First-principles data

With r²SCAN+D3(BJ)-ATM, we obtain for Zn(Cu) in hexagonal AgCuO2 (No. 194) (1 in 8) a D(E) averaged from about 0.4 eV below to about 0.4 eV above E_F of 0.281 states/eV per atom, a spin polarisation near the Fermi level of 28.68 %, a net spin magnetic moment per cell of 13.86 Bohr magnetons and a maximum local spin moment of 0.978 Bohr magnetons. Calculations on Sn substituting for Bi in Hf6VBi2 (P31m) (1 in 6) with r2SCAN meta-GGA yield a D(E) averaged from about 0.4 eV below to about 0.4 eV above E_F of 0.725 states/eV per atom. With DFT (PBEsol), we obtain for neutral Sn(Au) (site 3 of 3) in tetragonal Pd7Au6Sn3 (No. 123) (32-atom cell) a D(E) averaged from about 0.4 eV below to about 0.4 eV above E_F of 0.358 states/eV per atom. Calculations on Sn(Si) (4-fold site) in orthorhombic Ce2Si7 (No. 65) (1 in 28) with HSE06 hybrid DFT yield a D(E) averaged from about 0.4 eV below to about 0.4 eV above E_F of 0.562 states/eV per atom. Calculations on tetragonal Ti6Ni3AgAl2 (No. 107) with GAM yield a D(E) averaged from about 0.4 eV below to about 0.4 eV above E_F of 1.174 states/eV per atom. Calculations on rhombohedral Zn3Al3Ga2 (No. 166) with DFT (PBEsol) yield a D(E) averaged from about 0.4 eV below to about 0.4 eV above E_F of 0.324 states/eV per atom, a c12 of 52.80 GPa and a maximum phonon frequency at Γ (simulation cell) of 303.6 cm⁻¹. Calculations on neutral V(In) (11-fold site) in tetragonal LaMnIn5 (No. 123) (28-atom cell) with HSE06 hybrid DFT yield a D(E) averaged from about 0.4 eV below to about 0.4 eV above E_F of 0.405 states/eV per atom, a spin polarisation near the Fermi level of -4.87 %, a net spin magnetic moment per cell of 15.53 Bohr magnetons and a maximum local spin moment of 4.331 Bohr magnetons. With HSE06 hybrid DFT, we obtain for Pb(Cu) (site 1 of 2) in tetragonal Cu3AsS4 (No. 121) (1 in 15) a D(E) averaged from about 0.4 eV below to about 0.4 eV above E_F of 0.139 states/eV per atom. Calculations on Sr7CaSb2As2 (C2) (middle pair) with DFT (PBEsol) yield a D(E) averaged from about 0.4 eV below to about 0.4 eV above E_F of 0.537 states/eV per atom and a defect–defect interaction energy (negative if attractive) of -0.011 eV. With HSE06 hybrid DFT, we obtain for rhombohedral Sc4Ir2In (No. 166) a D(E) averaged from about 0.4 eV below to about 0.4 eV above E_F of 0.394 states/eV per atom. With rev-vdW-DF2, we obtain for tetragonal Ba2Ag4Sn3Ge (No. 115) a D(E) averaged from about 0.4 eV below to about 0.4 eV above E_F of 0.471 states/eV per atom. With DFT-LDA, we obtain for monoclinic Sc2ZrS (No. 12) a D(E) averaged from about 0.4 eV below to about 0.4 eV above E_F of 1.097 states/eV per atom.